First-principles data

| Crystal | System | Theory | Remark | Mg 2p3/2 core-level binding energy (CLBE, from the surface's pre-adsorption vacuum level, aligned to one measured peak) [eV] |
|---|---|---|---|---|
| bare MgO(100) | surface Mg atom (bonded to 4 O, and to O of the adsorbate; level with the adsorbate-free surface's top heavy atom; one of 3 alike) beside intact adsorbed Mo(CO)6, coverage 0.71 per nm² | r2SCAN ΔSCF on r2SCAN+rVV10 geometries | its lab check passed, but had no case like this; its calibration, in a metal, may not carry over; a bond of the surface opens | 54.09 |